Fr4O7PdSi2 in P-1 was studied in DFT (r2SCAN), where its electron effective mass along a direction 20° from [011] equals 1.9 m_0 and its electron mass 9° off the a-axis equals 5.1 m_0. Na2GeO2(OH)2·5H2O in P21 was studied in r2SCAN+rVV10, where its effective electron mass in the b direction equals 0.49 m_0, its electron mass 5° off the a-axis equals 0.51 m_0 and its m_e* at 5° from the ab-plane normal equals 0.66 m_0. Within r2SCAN+rVV10, C5H6OS in P21/c is found to have an electron effective mass at 23° from the c axis of 3.1 m_0, an electron effective mass along a direction 3° from [101] of 6.1 m_0 and an effective electron mass in the b direction of 7.5 m_0. Au2BrCs4H in P2/m was studied in r2SCAN+rVV10, where its electron effective mass m* along a direction tilted 4° from the reciprocal axis a* equals 0.54 m_0, its effective electron mass in the b direction equals 0.56 m_0 and its electron effective mass at 4° from the c axis equals 1.3 m_0. Ca2F8MoNa in Cmmm was studied in r2SCAN+U, where its m_e*[100] equals 0.64 m_0, its effective electron mass in the c direction equals 0.69 m_0 and its effective electron mass in the b direction equals 0.70 m_0. FeInMgO4 in Imma was studied in r2SCAN+U, where its m_e*[100] equals 10 m_0 and its effective electron mass in the b direction equals 12 m_0. Mg3N4Pu in P2/c was studied in DFT (r2SCAN), where its m_e* at 8° from the ab-plane normal equals 0.73 m_0 and its electron mass 8° off the a-axis equals 5.0 m_0. Within r2SCAN+U+rVV10, Rb2VI2Cl4 in I4/mmm is found to have a m_n* parallel to the (001) plane of 2.6 m_0 and an effective electron mass in the c direction of 3.0 m_0. Ag7F31Hf6 in R-3 was studied in DFT (r2SCAN), where its m_n* parallel to the (001) plane equals 0.64 m_0 and its effective electron mass in the c direction equals 0.68 m_0. GeK4SnZn2 in Amm2 was studied in DFT (r2SCAN), where its m_e*[100] equals 0.46 m_0, its effective electron mass in the b direction equals 0.77 m_0 and its effective electron mass in the c direction equals 1.9 m_0. K2AgYbCl6 in R-3m was studied in r2SCAN+rVV10, where its m_n* parallel to the (001) plane equals 4.4 m_0 and its effective electron mass in the c direction equals 19 m_0. Ba2ClHoO3 in P4/nmm was studied in DFT (r2SCAN), where its m_n* parallel to the (001) plane equals 0.54 m_0 and its effective electron mass in the c direction equals 3.5 m_0. K2DyTmSe4 in P2/m was studied in r2SCAN+rVV10, where its effective electron mass in the b direction equals 0.46 m_0, its electron mass 3° off the a-axis equals 0.48 m_0 and its m_e* at 3° from the ab-plane normal equals 0.73 m_0. Cl6LiNa2V in R3 was studied in r2SCAN+U, where its m_n* parallel to the (001) plane equals 8.0 m_0 and its effective electron mass in the c direction equals 8.7 m_0. α-BaP2Zn2 was studied in DFT (r2SCAN), where its effective electron mass in the b direction equals 0.18 m_0, its m_e*[100] equals 0.76 m_0 and its effective electron mass in the c direction equals 0.96 m_0. Within DFT (r2SCAN), Ca3CrN8Ta3 in R-3m is found to have a m_n* parallel to the (001) plane of 0.35 m_0 and an effective electron mass in the c direction of 0.53 m_0. AgScZrSe4 in Imma was studied in r2SCAN+rVV10, where its effective electron mass in the b direction equals 0.26 m_0, its m_e*[100] equals 0.36 m_0 and its effective electron mass in the c direction equals 0.43 m_0. Within DFT (r2SCAN), HfTiSnO6 in P42nm is found to have a m_n* parallel to the (001) plane of 2.4 m_0 and an effective electron mass in the c direction of 0.73 m_0. Within DFT (r2SCAN), AsCaMg2N in P4/mmm is found to have a m_n* parallel to the (001) plane of 0.17 m_0 and an effective electron mass in the c direction of 0.047 m_0. Within DFT (r2SCAN), Ba6OS15Ti5 in C2221 is found to have a m_e*[100] of 0.78 m_0, an effective electron mass in the b direction of 1.3 m_0 and an effective electron mass in the c direction of 3.2 m_0. ClI3Pa in C2/m was studied in r2SCAN+rVV10, where its effective electron mass in the b direction equals 8.3 m_0. Within r2SCAN+rVV10, BeF12Sb2 in P1 is found to have an electron effective mass along a direction 11° from [1−1−1] of 0.82 m_0, an electron mass 10° off the a-axis of 0.93 m_0 and an electron effective mass at 28° from the normal to the ac plane of 0.96 m_0. Bi2CaLi4 in R-3m was studied in DFT (r2SCAN), where its m_n* parallel to the (001) plane equals 0.49 m_0 and its effective electron mass in the c direction equals 0.25 m_0. C16H17NO3S2 in P-1 was studied in r2SCAN+rVV10, where its electron mass 2° off the a-axis equals 1.1 m_0 and its electron effective mass at 13° from the normal to the ac plane equals 5.5 m_0.